Simulation summary

| Crystal | Space group | Theory | Pt–neighbour distance averaged over the 5 closest atoms [angstrom] |
|---|---|---|---|
| Sr2IrPtGe6 | Amm2 | r2SCAN | 2.515 |